Computed values

[r2SCAN] Hf2SiAs3 (space group P-4m2): formation energy = -0.8 eV/atom
[r2SCAN] (011)-oriented BaZn2O3 surface (space group Immm) (remark: on (011), O next to Ba, H to Ba and O): barrier to splitting adsorbed H2O in the try's functional = 0.01 eV, transition-state energy for splitting H2O in the try's functional = -1.01 eV
[a learned potential, on slabs that it relaxed and DFT didn't] Hf6Pb2Si (space group P-62m): mean surface energy of the equilibrium shape, from slabs that a learned potential relaxed and DFT didn't = 1.97 J/m², share of the equilibrium shape on its main form of face, from slabs that a learned potential relaxed and DFT didn't = 36.1 %, flatness of the equilibrium shape, from slabs that a learned potential relaxed and DFT didn't = 1, elongation of the equilibrium shape, from slabs that a learned potential relaxed and DFT didn't = 1.1, sphericity of the equilibrium shape, from slabs that a learned potential relaxed and DFT didn't = 0.97
[r²SCAN+rVV10] C2H4O2SeS (space group Pc): shear modulus = 9 GPa, Young's modulus = 22 GPa
[HSE06] Zn3O(SO4)2 (space group Cmcm): magnetic moment = 0.0 μB/atom
[r2SCAN] PtZr23N12 (space group Pmm2): magnetic moment = 0.0 μB/atom
[r2SCAN] Y24Al7MoO48 (space group P1): bulk modulus = 150 GPa
[DD-RSH-CAM with spin-orbit coupling] TlAgTe (space group Pnma): calculated band gap = 0.8 eV
[r²SCAN+rVV10] Ge2As2Te5 (space group P-3m1): shear modulus = 29 GPa, Young's modulus = 70 GPa
[r2SCAN] (110)-oriented Mn3Co4Al surface (space group Im-3m), slab: large: adsorption energy of C by r2SCAN = 1.39 eV, adsorption energy of O by r2SCAN = -1.11 eV, adsorption energy of C less that of O by r2SCAN = 2.50 eV
[r2SCAN] Mn2Fe (space group I4/mmm), (110) surface: work function = 4.4 eV
[HSE06] Ga2VO4 (space group P4_122): largest atomic moment = 2.16 μB, magnetisation = 0.00 T, lead of parallel spins over the best other order = -186 meV per magnetic atom